{"compound": "orthorhombic platinum monogermanide", "method": "r²SCAN, from the Fermi surface", "directionally averaged Drude plasma energy [eV]": 4.51}
{"compound": "Ni2 Sc3", "space_group": "R-3", "method": "r²SCAN+rVV10, from the Fermi surface", "directionally averaged Drude plasma energy [eV]": 1.75}
{"compound": "C2 Si1 Ta4", "space_group": "Cmcm", "method": "r²SCAN, from the Fermi surface", "directionally averaged Drude plasma energy [eV]": 3.03}
{"compound": "C2 Nb3", "space_group": "C2/m", "method": "r²SCAN+rVV10, from the Fermi surface", "directionally averaged Drude plasma energy [eV]": 3.64}
{"compound": "Al8 Ca1 Cu4", "space_group": "I4/mmm", "method": "r²SCAN, from the Fermi surface", "directionally averaged Drude plasma energy [eV]": 4.50}
{"compound": "Hf4 Li1 Te8", "space_group": "C2/m", "method": "r²SCAN, from the Fermi surface", "directionally averaged Drude plasma energy [eV]": 2.43}
{"compound": "rock-salt ScAs", "space_group": "Fm-3m", "method": "r²SCAN, from the Fermi surface", "directionally averaged Drude plasma energy [eV]": 2.62}
{"compound": "Ag2 Bi2 Sr1", "space_group": "P4/nmm", "method": "r²SCAN, from the Fermi surface", "directionally averaged Drude plasma energy [eV]": 4.15}
{"compound": "Li3 Sr3 Zn1", "space_group": "Imm2", "method": "r²SCAN, from the Fermi surface", "directionally averaged Drude plasma energy [eV]": 3.41}
{"compound": "Co4 Si3 Zn1", "space_group": "R3", "method": "r²SCAN, from the Fermi surface", "directionally averaged Drude plasma energy [eV]": 1.43}
{"compound": "NbO (niobium(II) oxide)", "space_group": "Pm-3m", "method": "r²SCAN, from the Fermi surface", "directionally averaged Drude plasma energy [eV]": 5.25}
{"compound": "MgAg5Al2", "space_group": "Immm", "method": "r²SCAN, from the Fermi surface", "directionally averaged Drude plasma energy [eV]": 6.49}
{"compound": "Ir3 Y1", "space_group": "R-3m", "method": "r²SCAN, from the Fermi surface", "directionally averaged Drude plasma energy [eV]": 3.09}
{"compound": "Ca1 Ga4 Ni1", "space_group": "Cmcm", "method": "r²SCAN, from the Fermi surface", "directionally averaged Drude plasma energy [eV]": 5.43}
{"compound": "Hf3Rh", "space_group": "I-42m", "method": "r²SCAN, from the Fermi surface", "directionally averaged Drude plasma energy [eV]": 1.78}
{"compound": "CaSb3O7", "space_group": "Pnma", "method": "r²SCAN, from the Fermi surface", "directionally averaged Drude plasma energy [eV]": 1.44}
{"compound": "Ca3 Pd1", "space_group": "Pnma", "method": "r²SCAN, from the Fermi surface", "directionally averaged Drude plasma energy [eV]": 2.66}
{"compound": "Ag2 Si1", "space_group": "Fm-3m", "method": "r²SCAN, from the Fermi surface", "directionally averaged Drude plasma energy [eV]": 8.40}
{"compound": "Ir3 Mo1", "space_group": "P6_3/mmc", "method": "r²SCAN, from the Fermi surface", "directionally averaged Drude plasma energy [eV]": 5.61}
{"compound": "LaIrGa6", "space_group": "P4/mmm", "method": "r²SCAN, from the Fermi surface", "directionally averaged Drude plasma energy [eV]": 4.90}
{"compound": "La1 Pd6 Zr1", "space_group": "P4/mmm", "method": "r²SCAN, from the Fermi surface", "directionally averaged Drude plasma energy [eV]": 3.77}
{"compound": "As4 Ba3 Zn2", "space_group": "C2/m", "method": "r²SCAN+rVV10, from the Fermi surface", "directionally averaged Drude plasma energy [eV]": 0.97}
{"compound": "Sc3SiN", "space_group": "Cmcm", "method": "r²SCAN, from the Fermi surface", "directionally averaged Drude plasma energy [eV]": 3.43}
{"compound": "C4 Hf3 Ta1", "space_group": "R-3m", "method": "r²SCAN, from the Fermi surface", "directionally averaged Drude plasma energy [eV]": 4.90}